DFT results

compound; space group; case; functional; result
orthorhombic IrNiGeSi; #26; under uniaxial strain of +1.2% in the [001] direction; PBEsol; mean atomic volume 13.7 A^3/atom
orthorhombic ordered Zr0.5Hf0.5Si0.5Ge0.5; #25; -; PET-OMAD-S (machine-learned potential); min. optical phonon freq. at Γ (imag. as negative) -59.20 cm⁻¹
WMo3S8; Pmm2; +2% biaxial strain in the (010) plane; r2SCAN+rVV10; calculated bandgap energy 0.64 eV
monoclinic ZrTi5N6; #12; under biaxial strain of -1% in the (001) plane; PET-OMat-S (machine-learned potential); "E_strain 3.451 meV/atom; avg. in-plane stress (+ = tension) -5.584 GPa"